Calculations on Ni on Mg's site in MgO [Fm-3m] (charge 0, spin 1, about Oh symmetry, nucleus: Mg with 6 O at 2.10 Å, 4.21 Å from the atom with the most spin, mean of 6 alike) with HSE yield a ²⁵Mg quadrupolar coupling constant CQ of 0.43 MHz, a local spin population from Voronoi analysis of 0.004 electrons, a s-orbital spin population in the atom's PAW sphere of 0.001 electrons and a p-projected spin magnetization within the atom's PAW sphere of 0.001 electrons. Calculations on a defect pair of Mg substituting for B and the N vacancy in c-BN (charge +1, spin 1/2, about C3v symmetry, nucleus: Mg with 3 N at 1.91 Å, part of the defect, 2.48 Å from the atom with the most spin) with DD-PBE0 on HSE06 geometries yield a ²⁵Mg quadrupolar coupling constant CQ of 4.74 MHz and a local spin population from Voronoi analysis of 0.164 electrons. With HSE, we obtain for a defect pair of substitutional Mg and substitutional O in C [No. 227] (charge +2, spin 1, about C3v symmetry, nucleus: Mg with 1 O at 1.77 Å and 11 C at 1.87 to 2.57 Å, part of the defect, 1.87 Å from the atom with the most spin) a ²⁵Mg quadrupolar coupling constant CQ of -5.90 MHz, a ηQ of 0.00, a local spin population from Voronoi analysis of 0.126 electrons, a s-orbital spin population in the atom's PAW sphere of -0.012 electrons, a p-projected spin magnetization within the atom's PAW sphere of 0.081 electrons and an integrated d spin density inside the atomic PAW sphere of 0.039 electrons.